{"formula": "initially bare diamond(100), with symmetric dimers (2×1), then modified (added F: 7.9 per nm²)", "case": "recoil ejection of F from the surface, kick along the outward normal to the F atom, which has 1 F-C bond to the surface and is outermost, 1.01 nm² cell at 0 K", "xc": "RPBE on r²SCAN geometries", "remark": "the same calculation in r2SCAN missed its lab check on differences between elements' cohesive energies", "energy required to fully detach neutral F without re-optimisation of any atomic positions [eV]": 4.88}
{"formula": "hydroxylated monoclinic HfO2(001), with 7.6 bridging OH per nm², then modified (OH replaced by Br: 3.8 per nm²)", "case": "recoil ejection of Br from the surface, kick along the outward normal to the Br atom, which has 2 Br-Hf bonds to the surface and lies 0.87 Å below the highest atom, 1.06 nm² cell at 0 K", "xc": "r²SCAN+rVV10 on r²SCAN geometries", "remark": "not checked against measurements", "energy required to fully detach neutral Br without re-optimisation of any atomic positions [eV]": 5.63}
{"formula": "fluorinated α-Al2O3(0001), with 15.3 bridging F per nm², then modified (O replaced by 2 F: 0.7 per nm²)", "case": "recoil ejection of AlF from the surface, outward momentum normal to the surface imparted to the entire AlF moiety, attached via 3 Al–F bonds with its Al lying 1.63 Å beneath the topmost atom, 1.37 nm² simulation cell, 0 K", "xc": "r²SCAN+rVV10 on r²SCAN geometries", "remark": "not checked against measurements", "energy required to fully detach neutral AlF without re-optimisation of either fragment [eV]": 13.34}
{"formula": "α-cristobalite SiO2(101) with 4.9 single silanols per nm², then modified (added HF: 1.2 per nm²)", "case": "recoil ejection of H2O from the surface, kick along the outward normal to the group H2O as a whole, which has no covalent bonds to the surface and whose H lies 0.12 Å below the highest atom, 1.63 nm² cell at 0 K", "xc": "r²SCAN+rVV10 on r²SCAN geometries", "remark": "not checked against measurements", "energy required to fully detach neutral H₂O without re-optimisation of either fragment [eV]": 0.95}